When Sn on In's site next to interstitial H in CuAu-I ordered InGaAs2 (P-4m2) (In and Ga in alternate (001) planes (the real alloy is mostly random), charge 0, atom: As with 2 Ga at 2.48 to 2.50 Å, 1 Sn at 2.61 Å and 1 In at 2.64 Å, 2.6 Å from the defect) is calculated with r²SCAN, the net Bader charge on As in the ground state is -0.67 e and the Bader charge difference Δq of As (defective minus pristine crystal) is 0.02 e.